First-principles data

Q: What does vdW-DF-cx give for NbTe₃ in P2₁/m?
A: The mass density is 7.47 g cm⁻³, the E_hull (compound itself excluded from the hull) is 65 meV per atom and the total DOS at the Fermi energy is 0.43 per eV per atom.